RPBE//rev-vdW-DF2 gives RuO4 on NH/Ru(10-15) at a precoverage of 8.9 NH/nm² (surface cell area 1.35 nm²) (remark: the same calculation in rev-vdW-DF2 missed its lab check on clean surfaces; the layer rearranges into a higher form than its reference, and a lower one may exist) an adsorption energy (negative if bound) of -2.19 eV.